First-principles data

When Cr4GeSe8 [F-43m] is calculated with LDA, the DOS within ~0.4 eV of E_F is 0.347 states/eV per atom, the spin polarization near E_F is 62.97 % and the maximum atom-resolved spin moment is 3.077 μB.
When a neutral Pd-on-In antisite (Pd_In) in Sc4RhPd2In [No. 166] (32-atom cell, from the pure elements) is calculated with HSE06 (remark: doubtful: it includes the strain energy of another functional's geometry), the formation enthalpy is -0.92 eV.
We ran PBEsol on the (110) surface of Sc2MoMn [P4mm] (8.5 Å film) and found that its E_vac − E_F is 3.60 eV.
When the (110) facet of NaLi2AsO4 [No. 31] (8.4 Å film) is calculated with HSE06, the mean NN distance is 1.809 angstrom, the height difference between the highest and lowest nuclei in the film is 7.892 angstrom and the smallest interatomic separation is 1.675 angstrom.
When Mn2Pd3Ag4Au2 [C2/m] is calculated with OFR2, the DOS within ~0.4 eV of E_F is 0.365 states/eV per atom, the spin polarization near E_F is -23.62 % and the maximum atom-resolved spin moment is 4.054 μB.
We ran r2SCAN on Cu replacing Mn (Cu_Mn) in MnFeIr2Co2Ga2 [No. 115] (1 in 4) and found that its DOS within ~0.4 eV of E_F is 0.398 states/eV per atom, its spin polarization near E_F is -7.01 % and its maximum atom-resolved spin moment is 3.556 μB.
When a neutral vacant Al site (Va_Al) (site 2 of 2) in W2Al5 [No. 127] (42-atom cell, W-rich) is calculated with r2SCAN (remark: doubtful: a label or description may not fit the structure that was computed), the formation enthalpy is 1.77 eV.
We ran HSE06 on the (100) surface of Au2Ag [Cmcm] (8.2 Å film) (remark: doubtful: it includes the strain energy of another functional's geometry) and found that its surface energy is 0.93 J m⁻².
When the (100) surface of YCoRuGe2 [I-4m2] (10.1 Å film) is calculated with PBEsol, the E_vac − E_F is 4.45 eV.
We ran PBEsol on a (001)-cut slab of BaSr (about 10 Å thick, with Ca for the outermost Sr) and found that its E_vac − E_F is 2.49 eV.
When CaZnSi [P63/mmc] is calculated with MS-B86bl, the DOS within ~0.2 eV of E_F is 0.220 states/eV per atom.
We ran DD-RSH-CAM on a neutral Se-on-Te antisite (site 2 of 3) in K2Sb2SeTe3 [P1] (32-atom cell) and found that its calculated maximum gap around the Fermi energy is 1.886 eV and its calculated occupied-unoccupied gap is 1.886 eV.
When Yb2Ni4As3P [No. 38] is calculated with PBEsol (remark: doubtful: it relaxed to a cell whose proportions differ from the given one's by over 8%), the DOS within ~0.4 eV of E_F is 2.118 states/eV per atom, the modulus of rigidity (Hill average) is 53.12 GPa, the Young's modulus (Voigt–Reuss–Hill average) is 138.9 GPa, the maximum phonon frequency at Γ (simulation cell) is 353.7 cm⁻¹, the mixing energy relative to YbNi2P2 and YbNi2As2 in the I4/mmm structure is 2.839 meV/atom and the Voigt-Reuss-Hill Poisson ratio ν_VRH is 0.307.
We ran r2SCAN on In replacing Cd (In_Cd) (site 3 of 3) in CdHgTe2 [No. 156] (1 in 9) and found that its a-axis lattice constant is 4.679 angstrom, its c-axis length is 22.66 angstrom, its mean distance between the dopant and its 4 nearest neighbours is 2.866 angstrom and its change in cell volume per atom is 1.089 %.
When Cd4ZnSeTe4 [No. 8] is calculated with HSE06, the calculated lowest direct band-gap energy E_dir is 1.462 eV.
We ran r2SCAN on LaY2Ni2Au2 [No. 2] and found that its calculated band-gap energy is 0.00 eV.
We ran r2SCAN on K2Ni4Te3Se [Amm2] and found that its V/N is 23.0 Å³/atom.
We ran HISS on the (010) facet of Ba2Mg2Ga [No. 15] (11.1 Å film) and found that its DOS within ~0.2 eV of E_F is 0.618 states/eV per atom.
When a nanosheet of N2SI2 [No. 14] (2 layers) is calculated with r2SCAN+D3(BJ), the electron effective mass m* is 1.58 m_e.
We ran rev-vdW-DF2 on Ir replacing Si (Ir_Si) in Si2CN4 [No. 41] (12.5% Ir) (remark: doubtful) and found that its calculated maximum gap around the Fermi energy is 0.911 eV.
We ran PBEsol+DMFT on Pt replacing Sn (Pt_Sn) in A15 V3Sn (1 in 8) and found that its maximum long-time d-shell magnetic moment in the paramagnetic phase is 0.378 μB and its max. instantaneous d moment is 1.963 μB.
When SrAu2Cu [No. 166] is calculated with PBEsol, the lowest zone-center optical phonon frequency (negative if imaginary) is 72.43 cm⁻¹.
We ran PBEsol on a (0001) film of V2Ru (about 13 Å thick ({111} on the underlying cubic axes), with Ta for the outermost V) and found that its mean NN distance is 2.529 angstrom, its height difference Δz between the highest and lowest atoms is 12.46 angstrom and its nearest-neighbour distance from a substitution site to the rest of the slab is 2.554 angstrom.
When the (010) facet of Sr3SeTe2 [No. 71] (13.0 Å film) is calculated with HSE06, the calculated band-gap energy is 2.65 eV.
When the (110) facet of Ba2GaSn6 [No. 225] (10.8 Å film) is calculated with PBEsol (remark: doubtful: the cell's symmetry or starting geometry may have kept it from a lower structure), the E_vac − E_F is 3.61 eV.
When the (110) facet of ScZrN2 [No. 123] (11.3 Å film) is calculated with HSE06, the calculated band-gap energy is 0.00 eV.
When the (101) facet of CrIr [No. 123] (10.7 Å film) is calculated with WC (remark: doubtful), the E_vac − E_F is 5.22 eV.
We ran LDA (VWN) on the (100) facet of Co3Ni8 [No. 12] (3.8 Å film) and found that its DOS within ~0.2 eV of E_F is 1.559 states/eV per atom, its spin polarization near E_F is -74.42 % and its maximum atom-resolved spin moment is 1.837 μB.
When the (110) facet of La8AgCu2 [No. 12] (9.9 Å film) is calculated with HSE06, the calculated band-gap energy is 0.00 eV.
When the (10-10) facet of Ca3Pt2In3 [No. 189] (6.4 Å film) is calculated with r2SCAN, the surface energy is 0.92 J m⁻².
When the (010) surface of BaCaFeN2 [C2/m] (9.9 Å film) is calculated with PBEsol (remark: not the ground state), the E_vac − E_F is 2.72 eV.
When a neutral Br vacancy in La5Sb3Br [P63/mcm] (36-atom cell, from the pure elements) is calculated with PET-OMat-S (machine-learned potential), the formation enthalpy is 2.96 eV.